Computed values

a free-standing (001) film of 6 cation layers cut from antipolar orthorhombic (Pbca) ZrO2, indexed on a 10.1 × 5.3 × 5.1 Å cell, bare, doped with 2 Al for Zr and 1 O vacancy per 53 Å² cell, dopants in the second cation layer
functional: LDA on r2SCAN+rVV10 geometries
remark: the same calculation in r2SCAN+rVV10 missed its lab check; includes a lasting rearrangement of the host; the doped film is only metastable with the dopants in the middle; includes a rearrangement of a face with the dopants in the middle
Al segregation energy ΔE$_{seg}$ (mid-film reference, negative when energetically preferred): -0.760 eV per Al

a free-standing (001) film of 6 cation layers cut from monoclinic (P21/c) HfO2, 2×1 cell, bare, doped with 2 Al for Hf and 1 O vacancy per 53 Å² cell, dopants in the second cation layer
functional: PBEsol on r2SCAN+rVV10 geometries
remark: the same calculation in r2SCAN+rVV10 missed its lab check
Al segregation energy ΔE$_{seg}$ (mid-film reference, negative when energetically preferred): -0.583 eV per Al

freestanding anatase (I41/amd) TiO$_2$ (101) slab with 6 cation layers, p(2×1), clean surfaces, 1 substitutional Al at Ti sites with 1 F at O sites per 39 Å² cell, dopants in the surface cation layer
functional: LDA on r2SCAN+rVV10 geometries
remark: the same calculation in r2SCAN+rVV10 missed its lab check
Al segregation energy ΔE$_{seg}$ (mid-film reference, negative when energetically preferred): -0.236 eV per Al